First-principles data

We ran PET-OMat-S (machine-learned potential) on Ta3Nb2C5 in Immm (+0.75% biaxial strain in the (010) plane) and found that its mean atomic volume is 11.4 Å³ per atom.
When HgBrI in Cmc21 (under 1 GPa pressure) is calculated with HSE06+D3, the mean atomic volume is 35.1 Å³ per atom.
When ErAl2 in Fd-3m is calculated with GGA-PBEsol, the mean atomic volume is 19.7 Å³ per atom.
We ran GGA-PBEsol on SnPb4SeTe4 in I4/mmm and found that its mean atomic volume is 32.1 Å³ per atom.
We ran GGA-PBEsol on Fe4Si3Ge3 in C222 (+0.75% uniaxial strain along [001]) and found that its mean atomic volume is 12.5 Å³ per atom.
When C3H20N4S10 in Fmm2 is calculated with r²SCAN+D3(BJ), the mean atomic volume is 13.5 Å³ per atom.
We ran r²SCAN+D3(BJ) on In2GaSe2S in P3m1 and found that its mean atomic volume is 26.7 Å³ per atom.
When ordered Ga0.5Al0.5Te0.125Se0.875 in P3m1 (+1.5% (0001) biaxial strain) is calculated with r²SCAN+D3(BJ), the mean atomic volume is 25.9 Å³ per atom.